Calculated properties

[PBEsol] (112̄0) LiBaBi surface (space group P6̄m2), thickness t = 4.9 Å: mean distance to the nearest neighbour = 2.908 Å, distance between the film's outermost nuclei = 3.074 Å, shortest distance between two atoms = 2.655 Å
[LDA] (100) TiNiGe surface (space group Pnma), thickness t = 6.1 Å: mean distance to the nearest neighbour = 2.323 Å, distance between the film's outermost nuclei = 5.279 Å, shortest distance between two atoms = 2.237 Å